First-principles data

ScInN2 (Pmmn), (010) surface, 9.0 Å film; DFT (PBE); E_vac − E_CBM: 2.50 eV
NbWCr2N2 (P4/nmm), (100) surface, 9.0 Å film; PW91 (remark: doubtful: it includes the strain energy of another functional's geometry); surface energy σ: 3.03 J/m^2
W3Re (Pm-3n, no. 223), neutral rhenium vacancy, supercell size: 32 atoms, chemical potential limit: Re-rich; DFT (PBEsol); defect formation enthalpy ΔHf: 3.97 eV
Li3OCl (Pm-3m, no. 221), fluorine at the oxygen position, 1-in-8 replacement; hybrid DFT (HSE06); computed maximum gap around the Fermi energy: 6.139 eV; computed HOMO-LUMO gap: 0.000 eV
PdSe2 (Pa-3, no. 205), neutral palladium vacancy, 24-atom supercell; DFT (PBE); DOS within ~0.4 eV of EF: 0.577 states/eV per atom
Al8As3PSb4 (R3m, no. 160); rSCAN; orientationally averaged effective hole mass (harmonic average): 0.227 m_0
akimotoite (MgSiO3) (R-3), (0001) surface, 9.1 Å film; RPBE+D3; computed min. direct gap: 3.848 eV [observed: bulk MgSiO3 (enstatite, Pbca): band gap 8.8 eV (300 K, normal-incidence specular reflectance)]
LiZnPS4 (I-4, no. 82), silicon at the phosphorus position, 1-in-5 replacement; DFT (r2SCAN); ΔE_sub: 0.07 eV
Sn2SiGeO8 (Pmmm, no. 47); SevenNet-0 (machine-learned potential) (remark: doubtful: the cell and its end members may not have kept one structure); SnGeO4–SnSiO4 mixing energy (Pmmm endmembers as reference): -5.631 meV/atom
HfZrTi2Si8 (Cm, no. 8), arsenic at the silicon position (site 5 of 6), 1-in-16 replacement; DFT (PBE); DOS within ~0.4 eV of EF: 0.344 states/eV per atom
LiMg2Pt (Fm-3m), (110) surface, 9.0 Å film; WC; DOS within ~0.2 eV of EF: 0.423 states/eV per atom
Ti2C (I41/amd); DFT (PBE); computed E_gap: 0.00 eV